First-principles data

We ran r2SCAN on Ru2Be2Al (P4/mbm) and found that its largest atomic moment is 0.38 μB, its magnetisation is 0.00 T, its size of the spin polarisation at Fermi level is 0.00 % and its lead of parallel spins over the best other order is -11 meV per magnetic atom.
We ran r2SCAN on Rb(O2)3 (C2/c) and found that its largest atomic moment is 0.49 μB, its magnetisation is 0.00 T and its lead of parallel spins over the best other order is -7 meV per magnetic atom.
When Co<sub>7</sub>Mn<sub>9</sub> (Pm-3m, No. 221) is calculated with r2SCAN, the largest atomic moment is 3.38 μB, the magnetisation is 1.86 T, the size of the spin polarisation at Fermi level is 84 % and the lead of parallel spins over the best other order is -100 meV per magnetic atom.
We ran r2SCAN on CrTe<sub>7</sub>S<sub>8</sub>O<sub>32</sub> (P1, No. 1) (remark: the magnetic order is undecided) and found that its largest atomic moment is 2.31 μB, its magnetisation is 0.03 T and its lead of parallel spins over the best other order is 0.0 meV per magnetic atom.
When NbAl<sub>16</sub>Bi<sub>7</sub>Se<sub>32</sub> (I4, No. 79) is calculated with r2SCAN (remark: the magnetic order is undecided), the largest atomic moment is 1.37 μB, the magnetisation is 0.02 T and the lead of parallel spins over the best other order is 0.0 meV per magnetic atom.
We ran r2SCAN on Al<sub>8</sub>V (I4/mmm, No. 139) and found that its largest atomic moment is 1.76 μB, its magnetisation is 0.00 T, its size of the spin polarisation at Fermi level is 0.00 % and its lead of parallel spins over the best other order is -22 meV per magnetic atom.
We ran PBEsol on CoFe<sub>3</sub>Nb<sub>2</sub> (P6<sub>3</sub>/mmc, No. 194) (remark: the magnetic order is undecided) and found that its largest atomic moment is 1.15 μB, its magnetisation is 0.00 T, its size of the spin polarisation at Fermi level is 0.00 % and its lead of parallel spins over the best other order is -4 meV per magnetic atom.
When Ir<sub>4</sub>CaBa<sub>5</sub>O<sub>18</sub> (P1, No. 1) is calculated with r2SCAN, the largest atomic moment is 0.95 μB, the magnetisation is 0.00 T and the lead of parallel spins over the best other order is -83 meV per magnetic atom.